Computed values

Measurements on Zn2SnO4 (spinel, Fd-3m) find a density of 6.393 g/cm³ (X-ray density). At the DFT (r2SCAN) level, Zn2SnO4 (dizinc stannate) (Pnma, orthorhombic) shows a volumetric mass density of 5.18 g/cm³, a formation energy ΔEcp relative to the most competing phases of 201 meV/atom and a cohesive energy per atom of 4.04 eV per atom.

At the DFT (r2SCAN) level, Cd7Ga (P-6m2, hexagonal) shows a volumetric mass density of 8.11 g/cm³, a formation energy ΔEcp relative to the most competing phases of 48 meV/atom, a cohesive energy per atom of 1.24 eV per atom and an electronic DOS g(EF) of 0.24 per eV per atom.

In experiments on GeS (Pnma), the density is 4.24 g/cm³ (orthorhombic, single crystal, calculated from X-ray cell). According to optB88-vdW, α-germanium(II) sulfide has a volumetric mass density of 4.01 g/cm³ and a formation energy ΔEcp relative to the most competing phases of -89 meV/atom.

At the r2SCAN+U level, Ti2VO5 (Cmcm) shows a volumetric mass density of 4.05 g/cm³, a formation energy ΔEcp relative to the most competing phases of 31 meV/atom and an electronic DOS g(EF) of 0.13 per eV per atom.

When Tm (P63/mmc) is measured, the density is 9.33 g/cm³ (298 K, X-ray density). According to r2SCAN+rVV10, hcp thulium (P63/mmc, hexagonal) (non-spin-polarized) has a volumetric mass density of 9.43 g/cm³ and an electronic DOS g(EF) of 1.572 per eV per atom.

At the DFT (r2SCAN) level, As4Ba3Pt4 (Immm, orthorhombic) shows a volumetric mass density of 9.53 g/cm³, a formation energy ΔEcp relative to the most competing phases of 85 meV/atom, a cohesive energy per atom of 4.63 eV per atom and an electronic DOS g(EF) of 0.52 per eV per atom.

At the DFT (r2SCAN) level, monoclinic lanthanum orthotantalate shows a volumetric mass density of 7.78 g/cm³, a formation energy ΔEcp relative to the most competing phases of -54 meV/atom and a cohesive energy per atom of 7.40 eV per atom.

At the DFT (r2SCAN) level, W5N6 (P63/mcm) shows a volumetric mass density of 14.41 g/cm³, a formation energy ΔEcp relative to the most competing phases of 10 meV/atom, a cohesive energy per atom of 6.74 eV per atom and an electronic DOS g(EF) of 0.07 per eV per atom.

According to DFT (r2SCAN), Ag5CaIn (I-4m2, tetragonal) has a volumetric mass density of 8.16 g/cm³, a formation energy ΔEcp relative to the most competing phases of 5 meV/atom, a cohesive energy per atom of 2.88 eV per atom and an electronic DOS g(EF) of 0.41 per eV per atom.

At the r2SCAN+rVV10 level, RuSb16Si16Te47 (P1, triclinic) shows a volumetric mass density of 5.61 g/cm³, a formation energy ΔEcp relative to the most competing phases of 42 meV/atom, a cohesive energy per atom of 3.19 eV per atom and an electronic DOS g(EF) of 0.16 per eV per atom.

According to r2SCAN+rVV10, Bi4TeS5 (C2/m) has a volumetric mass density of 6.31 g/cm³, a formation energy ΔEcp relative to the most competing phases of 135 meV/atom and a cohesive energy per atom of 3.07 eV per atom.

At the DFT (r2SCAN) level, K2SrIn7 (Cmcm) shows a volumetric mass density of 5.34 g/cm³, a formation energy ΔEcp relative to the most competing phases of -8 meV/atom, a cohesive energy per atom of 2.41 eV per atom and an electronic DOS g(EF) of 0.24 per eV per atom.

At the DFT (r2SCAN) level, Au4Ca3Ga4 (Immm, orthorhombic) shows a volumetric mass density of 8.69 g/cm³, a formation energy ΔEcp relative to the most competing phases of 1 meV/atom, a cohesive energy per atom of 3.54 eV per atom and an electronic DOS g(EF) of 0.37 per eV per atom.

When Cu2ZnSiTe4 (tetragonal) is measured, the density is 5.795 g/cm³ (from X-ray cell). According to r2SCAN+rVV10, Cu2ZnSiTe4 (I-4) has a volumetric mass density of 5.80 g/cm³, a formation energy ΔEcp relative to the most competing phases of 8 meV/atom and a cohesive energy per atom of 3.31 eV per atom.

At the r2SCAN+U level, CaNiO9P2V (Pnma, orthorhombic) shows a volumetric mass density of 3.56 g/cm³ and a formation energy ΔEcp relative to the most competing phases of -22 meV/atom.

According to r2SCAN+rVV10, Pb2CoWO6 (lead cobalt tungstate) (C2/m, monoclinic) has a volumetric mass density of 9.96 g/cm³, a formation energy ΔEcp relative to the most competing phases of 17 meV/atom and a cohesive energy per atom of 5.39 eV per atom.